{"compound": "Cu1 Sn2", "space_group": "I4/mcm", "method": "PET-OMAD-S (machine-learned potential)", "volume [Å3/atom]": 20.2}
{"compound": "Se3 Te1 W2", "space_group": "P3m1", "system": "(0001) in-plane biaxial strain of +3%, no out-of-plane cell relaxation", "method": "M06-SX", "calculated minimum direct energy gap [eV]": 1.185}
{"compound": "F1 Hg1 Rb1", "space_group": "P4/nmm", "method": "GGA-PBEsol", "Debye temperature (elastic) [K]": 128.6}
{"compound": "Co4 Cu3 Ge2", "space_group": "P-3m1", "method": "GGA-PBEsol", "heat of formation [eV per atom]": -0.04}